Calculated properties

SnPtTe4 in P2/m was studied in MACE-MPA-0 (machine-learned potential), where its ΔE_mix vs. P-3m1 PtTe2 and P-3m1 SnTe2 equals 4.292 meV per atom.